C2CrN2W3 (Fmm2) was studied in DFT (PBEsol), where its bulk modulus equals 391 GPa. As2Ga5In2Sb5 (Cm) was studied in PET-OMat-S (machine-learned potential), where its bulk modulus equals 43 GPa. AlGa2Sb3 (Imm2) was studied in PET-OMat-S (machine-learned potential), where its bulk modulus equals 47 GPa. C2SiTa (P3m1) was studied in PET-MAD-S 1.6 (machine-learned potential), where its bulk modulus equals 209 GPa. ordered Ga1.5Al0.5NP (Cmm2) was studied in PET-MAD-S 1.6 (machine-learned potential), where its bulk modulus equals 119 GPa. HgZn2SeTe2 (I-4m2) was studied in Stillinger-Weber (force field), where its bulk modulus equals 56 GPa. Within PET-OMat-S (machine-learned potential), NbO8Ta2Ti (Imm2) is found to have a bulk modulus of 220 GPa. Within MACE-MPA-0 (machine-learned potential), CN2NbV2 (Pm) is found to have a bulk modulus of 270 GPa. sodium carbide (NaC) (I41/acd) was studied in MACE-MPA-0 (machine-learned potential), where its bulk modulus equals 51 GPa. Within GFN1-xTB (tight binding), C4MoSi3 (P3m1) is found to have a bulk modulus of 164 GPa. CoFe2Ni (R-3m) was studied in PET-OMat-S (machine-learned potential), where its bulk modulus equals 166 GPa. Within AM05, cubic perovskite cesium germanium bromide is found to have a bulk modulus of 24 GPa. WZ indium phosphide was studied in GFN1-xTB (tight binding), where its bulk modulus equals 68 GPa. Experiment gives InP (cubic, F-43m) a bulk modulus of 71 GPa. RuTi (Pm-3m) (same cell size and shape as RuAl) was studied in DFT (r2SCAN), where its bulk modulus equals 326 GPa. ordered Sc0.8Al0.2N (I4/mmm) was studied in PET-MAD-S 1.6+D3(BJ) (machine-learned potential), where its bulk modulus equals 210 GPa. BiSbSeTe2 (C2/m) was studied in PET-OMAD-S+D3(BJ) (machine-learned potential), where its bulk modulus equals 45 GPa.